DFT results

Formula  Symmetry  Method  Remark  Result  expt.
Ba<sub>7</sub>In<sub>2</sub>N<sub>2</sub>Sb  Cmmm  r2SCAN+rVV10  -  largest site-resolved magnetic moment 0.10 μB; magnetic polarization J 0.03 T; unsigned degree of spin polarisation at E<sub>F</sub> 74 %  -
HfMo2Al  Fm-3m  DFT (r2SCAN)  -  largest site-resolved magnetic moment 0.66 μB; magnetic polarization J 0.00 T; unsigned degree of spin polarisation at E<sub>F</sub> 0.0 %; energy of the lowest non-ferromagnetic order relative to the ferromagnetic state -5.7 meV per magnetic atom  -
LiFeSe2  I-42d  DFT (r2SCAN)  -  largest site-resolved magnetic moment 3.50 μB; magnetic polarization J 0.00 T; energy of the lowest non-ferromagnetic order relative to the ferromagnetic state -443 meV per magnetic atom  -
Lu2ScRuC4  Immm  DFT (r2SCAN)  -  largest site-resolved magnetic moment 0.17 μB; magnetic polarization J 0.00 T; unsigned degree of spin polarisation at E<sub>F</sub> 0.0 %; energy of the lowest non-ferromagnetic order relative to the ferromagnetic state -1 meV per magnetic atom  -
Co<sub>2</sub>Fe<sub>2</sub>LiP<sub>12</sub>  C2/m  DFT (r2SCAN)  the magnetic order is undecided  largest site-resolved magnetic moment 0.24 μB; magnetic polarization J 0.02 T; unsigned degree of spin polarisation at E<sub>F</sub> 60 %; energy of the lowest non-ferromagnetic order relative to the ferromagnetic state 1 meV per magnetic atom  -
Pt<sub>3</sub>Y<sub>7</sub>  P6<sub>3</sub>mc  DFT (r2SCAN)  -  largest site-resolved magnetic moment 0.21 μB; magnetic polarization J 0.11 T; unsigned degree of spin polarisation at E<sub>F</sub> 24 %  -
triclinic CuCoMn2O6  No. 1  r2SCAN+U  -  largest site-resolved magnetic moment 2.60 μB; magnetic polarization J 0.24 T; energy of the lowest non-ferromagnetic order relative to the ferromagnetic state -26 meV per magnetic atom  -
Ir<sub>2</sub>Np  Fd-3m  DFT (r2SCAN)  -  largest site-resolved magnetic moment 3.59 μB; magnetic polarization J 0.77 T; unsigned degree of spin polarisation at E<sub>F</sub> 47 %; energy of the lowest non-ferromagnetic order relative to the ferromagnetic state 19 meV per magnetic atom  ordered moment = 0.6 μB (cubic Laves phase (MgCu2 type), for Np, neutron diffraction or Mössbauer)
AgCl<sub>6</sub>MnRb<sub>2</sub>  Fm-3m  r2SCAN+U+rVV10  -  largest site-resolved magnetic moment 4.14 μB; magnetic polarization J 0.18 T; unsigned degree of spin polarisation at E<sub>F</sub> 100 %; energy of the lowest non-ferromagnetic order relative to the ferromagnetic state 91 meV per magnetic atom  -
H<sub>2</sub>NbP<sub>2</sub>Ti<sub>2</sub>  R-3m  DFT (r2SCAN)  the magnetic order is undecided  largest site-resolved magnetic moment 0.12 μB; magnetic polarization J 0.08 T; unsigned degree of spin polarisation at E<sub>F</sub> 7 %; energy of the lowest non-ferromagnetic order relative to the ferromagnetic state 1.2 meV per magnetic atom  -
CaCo<sub>2</sub>Y<sub>2</sub>  P-6m2  DFT (r2SCAN)  -  largest site-resolved magnetic moment 1.58 μB; magnetic polarization J 0.00 T; unsigned degree of spin polarisation at E<sub>F</sub> 0.0 %; energy of the lowest non-ferromagnetic order relative to the ferromagnetic state -24.9 meV per magnetic atom  -
TlY<sub>2</sub>  P6<sub>3</sub>/mmc  r2SCAN+rVV10  -  largest site-resolved magnetic moment 0.39 μB; magnetic polarization J 0.13 T; unsigned degree of spin polarisation at E<sub>F</sub> 80 %; energy of the lowest non-ferromagnetic order relative to the ferromagnetic state 22 meV per magnetic atom  -
AgIrO<sub>3</sub>  Cmcm  DFT (r2SCAN)  the magnetic order is undecided  largest site-resolved magnetic moment 0.35 μB; magnetic polarization J 0.00 T; unsigned degree of spin polarisation at E<sub>F</sub> 0.0 %; energy of the lowest non-ferromagnetic order relative to the ferromagnetic state -2 meV per magnetic atom  -
FeKO<sub>4</sub>Pd  P2/m  DFT (r2SCAN)  -  largest site-resolved magnetic moment 3.95 μB; magnetic polarization J 0.59 T; energy of the lowest non-ferromagnetic order relative to the ferromagnetic state 361 meV per magnetic atom  -
Ba<sub>2</sub>F<sub>3</sub>NbO<sub>2</sub>  I-4m2  r2SCAN+rVV10  -  largest site-resolved magnetic moment 0.77 μB; magnetic polarization J 0.00 T; unsigned degree of spin polarisation at E<sub>F</sub> 0.0 %; energy of the lowest non-ferromagnetic order relative to the ferromagnetic state -107 meV per magnetic atom  -
orthorhombic perovskite FeO<sub>3</sub>Ti  -  r2SCAN+U  -  largest site-resolved magnetic moment 3.42 μB; magnetic polarization J 0.00 T; energy of the lowest non-ferromagnetic order relative to the ferromagnetic state -18 meV per magnetic atom  FeO3Ti (R-3): ordered moment = 4 μB (for Fe, approximate, neutron diffraction)
AlBe<sub>2</sub>La  R3m  DFT (r2SCAN)  -  largest site-resolved magnetic moment 0.06 μB; magnetic polarization J 0.03 T; unsigned degree of spin polarisation at E<sub>F</sub> 35 %  -
Ni<sub>2</sub>TaTe<sub>3</sub>  P2<sub>1</sub>/m  r2SCAN+rVV10  the magnetic order is undecided  largest site-resolved magnetic moment 0.25 μB; magnetic polarization J 0.04 T; unsigned degree of spin polarisation at E<sub>F</sub> 21 %; energy of the lowest non-ferromagnetic order relative to the ferromagnetic state 3 meV per magnetic atom  -
FeIr<sub>7</sub>  Fm-3m  DFT (r2SCAN)  -  largest site-resolved magnetic moment 3.40 μB; magnetic polarization J 0.00 T; unsigned degree of spin polarisation at E<sub>F</sub> 0.0 %; energy of the lowest non-ferromagnetic order relative to the ferromagnetic state -100 meV per magnetic atom  -